{"compound": "amorphous indium gallium zinc oxide with an atomic ratio of In:Ga:Zn = 3:2:1", "system": "Ga atom (with a share of the trapped electrons; neighbours O at 1.90 and 1.90 Å; nearest metal Zn at 2.55 Å; 2.42 Å from the defect) at an O vacancy holding one H (charge -1; as H on metal; the missing O was bonded to 2 In and 1 Ga; nearest metals In at 1.9 Å, In at 2.1 Å, Ga at 2.4 Å, Ga at 3.3 Å and Ga at 3.4 Å)", "method": "LAK on r2SCAN geometries", "remark": "such values missed their lab check; a learned potential made the glass; it may ionize in a larger cell; metals trap two of the electrons, and in HSE06 such forms are almost never as stable as charge +1", "quadrupole interaction constant C_Q of the ⁷¹Ga nucleus [MHz]": 49.2, "electric-field-gradient (EFG) asymmetry η": 0.51}
{"compound": "non-crystalline InGaZnO4 formed by cooling at 3 kelvin per picosecond", "system": "Ga atom (with a share of the trapped electrons; neighbours O at 1.84, 1.96 and 1.97 Å; nearest metal Zn at 2.44 Å; 1.64 Å from the defect) at an O vacancy holding one H (charge -1; as H on metal; the missing O was bonded to 2 Ga and 2 Zn; nearest metals Ga at 1.6 Å, Zn at 1.7 Å, Zn at 2.0 Å, Ga at 2.5 Å and Zn at 3.4 Å)", "method": "r2SCAN", "remark": "such values missed their lab check; a learned potential made the glass; it may ionize in a larger cell; metals trap two of the electrons, and in HSE06 such forms are almost never as stable as charge +1; the sign means little, as η is near 1", "quadrupole interaction constant C_Q of the ⁷¹Ga nucleus [MHz]": 20.0, "electric-field-gradient (EFG) asymmetry η": 0.86}
{"compound": "amorphous Ga-Zn-O with Ga:Zn = 1:2", "system": "Ga atom (bonded to 4 O; 3.34 Å from the defect) at an O vacancy holding one H (charge +1; as H on metal; the missing O was bonded to 1 Ga and 3 Zn; nearest metals Ga at 1.8 Å, Zn at 2.3 Å, Zn at 2.4 Å, Zn at 2.5 Å and Zn at 3.6 Å)", "method": "r2SCAN", "remark": "such values missed their lab check; a learned potential made the glass", "quadrupole interaction constant C_Q of the ⁷¹Ga nucleus [MHz]": 23.3, "electric-field-gradient (EFG) asymmetry η": 0.17}
{"compound": "amorphous In-Ga-O with In:Ga = 1:1", "system": "Ga atom (neighbours O at 1.84, 1.89, 1.91 and 2.24 Å; H at 1.66 Å; nearest metal Ga at 2.98 Å; 1.66 Å from the defect) at an O vacancy holding one H (charge +1; as H on metal; the missing O was bonded to 2 In and 1 Ga; nearest metals Ga at 1.7 Å, In at 2.2 Å, In at 2.3 Å, In at 3.6 Å and In at 3.7 Å)", "method": "r2SCAN", "remark": "such values missed their lab check; a learned potential made the glass", "quadrupole interaction constant C_Q of the ⁷¹Ga nucleus [MHz]": -16.4, "electric-field-gradient (EFG) asymmetry η": 0.76}
{"compound": "amorphous In-Ga-O with In:Ga = 1:5", "system": "Ga atom (bonded to 5 O; 3.10 Å from the defect) at interstitial H (charge -1; as H on metal; nearest metals Ga at 1.5 Å, Ga at 2.7 Å, Ga at 2.8 Å, Ga at 2.9 Å and Ga at 3.1 Å)", "method": "r2SCAN", "remark": "such values missed their lab check; a learned potential made the glass; usually not the lowest form at this charge; the sign means little, as η is near 1", "quadrupole interaction constant C_Q of the ⁷¹Ga nucleus [MHz]": 18.2, "electric-field-gradient (EFG) asymmetry η": 0.91}
{"compound": "amorphous In-Ga oxide (In:Ga = 1:2)", "system": "Ga atom (bonded to 5 O at 1.84 to 2.18 Å), defect-free, quenched sample 4", "method": "r2SCAN with semicore states", "remark": "such values missed their lab check; a learned potential made the glass", "quadrupole interaction constant C_Q of the ⁷¹Ga nucleus [MHz]": -19.3}
{"compound": "amorphous Ga-Zn-O with Ga:Zn = 5:1", "system": "Ga atom (bonded to 5 O; 3.83 Å from the defect) at an O vacancy holding two H (charge 0; as two H on metals; the missing O was bonded to 3 Ga; nearest metals Ga at 1.8 Å, Ga at 2.1 Å, Ga at 2.2 Å, Ga at 3.1 Å and Zn at 3.4 Å)", "method": "r2SCAN", "remark": "such values missed their lab check; a learned potential made the glass; the sign means little, as η is near 1", "quadrupole interaction constant C_Q of the ⁷¹Ga nucleus [MHz]": 9.0, "electric-field-gradient (EFG) asymmetry η": 0.98}
{"compound": "amorphous In-Ga-Zn oxide (In:Ga:Zn = 2:3:1)", "system": "Ga atom (bonded to 4 O at 1.82 to 1.89 Å), defect-free, quenched sample 4", "method": "LAK on r2SCAN geometries", "remark": "such values missed their lab check; a learned potential made the glass", "quadrupole interaction constant C_Q of the ⁷¹Ga nucleus [MHz]": 13.4}
{"compound": "amorphous Ga-Zn-O with Ga:Zn = 2:1", "system": "Ga atom (bonded to 4 O at 1.84 to 1.88 Å), defect-free quenched configuration #5", "method": "r2SCAN with semicore states", "remark": "such values missed their lab check; a learned potential made the glass", "quadrupole interaction constant C_Q of the ⁷¹Ga nucleus [MHz]": 36.2}
{"compound": "amorphous indium gallium zinc oxide with an atomic ratio of In:Ga:Zn = 1:4:1", "system": "Ga atom (bonded to 5 O; 3.82 Å from the defect) at an O vacancy holding one H (charge -1; as H on metal; the missing O was bonded to 1 In, 1 Ga and 1 Zn; nearest metals Ga at 1.5 Å, In at 1.8 Å, Zn at 2.3 Å, In at 3.4 Å and Ga at 3.6 Å)", "method": "HSE06 on r2SCAN geometries", "remark": "such values missed their lab check; a learned potential made the glass; metals trap two of the electrons, and in HSE06 such forms are almost never as stable as charge +1", "quadrupole interaction constant C_Q of the ⁷¹Ga nucleus [MHz]": -14.4}
{"compound": "amorphous In-Ga-Zn oxide (In:Ga:Zn = 3:1:1)", "system": "Ga atom (bonded to 5 O; 3.22 Å from the defect) at an O vacancy with one H 2.7 Å away (charge -1; as H on metal; the missing O was bonded to 2 In and 1 Ga; the metals nearest to the vacant site are In at 1.5 Å, Ga at 1.7 Å, In at 2.9 Å, Zn at 3.2 Å and In at 3.3 Å)", "method": "LAK on r2SCAN geometries", "remark": "such values missed their lab check; a learned potential made the glass; metals trap two of the electrons, and in HSE06 such forms are almost never as stable as charge +1; includes a lasting rearrangement of the glass", "quadrupole interaction constant C_Q of the ⁷¹Ga nucleus [MHz]": -15.9}
{"compound": "amorphous Ga-Zn-O with Ga:Zn = 1:1", "system": "Ga atom (bonded to 4 O; 3.52 Å from the defect) at interstitial H (charge -1; as a hydroxyl; nearest metals Ga at 2.4 Å, Ga at 2.6 Å, Zn at 2.7 Å, Ga at 2.8 Å and Ga at 2.8 Å)", "method": "r2SCAN", "remark": "such values missed their lab check; a learned potential made the glass; metals trap two of the electrons", "quadrupole interaction constant C_Q of the ⁷¹Ga nucleus [MHz]": 11.9, "electric-field-gradient (EFG) asymmetry η": 0.53}